Al(N,N'-dimethylacetamidinate)(CH₃)₂ on Al-terminated Ni₂Al₃(10-11) (Me-amd: N,N'-dimethylacetamidinate) was studied in r2SCAN+rVV10//rev-vdW-DF2 (remark: the same calculation in rev-vdW-DF2 missed its lab check on binding energies), where its Gibbs free energy change on adsorption (harmonic) at 200 °C and 10 Pa equals -0.72 eV, its Gibbs free energy change on adsorption (harmonic) at 300 °C and 10 Pa equals -0.37 eV and its Gibbs free energy change on adsorption (harmonic) at 400 °C and 10 Pa equals -0.02 eV.